DFT results

- O3 Pb1 Sr1 [Pm-3m], on the lattice of SrTiO3: PBE mean nearest-neighbor separation 2.134 Å, mean bond length between the Pb site and its 6 nearest neighbours 1.971 Å
- Co6 Ta1 Ti1 [P4/mmm], +4.5% biaxial strain in the (100) plane, other dimensions held: PBE mean nearest-neighbor separation 2.615 Å, distance from titanium to the closest atom in its first coordination shell 2.612 Å, largest Ti–ligand distance in the first coordination shell 2.668 Å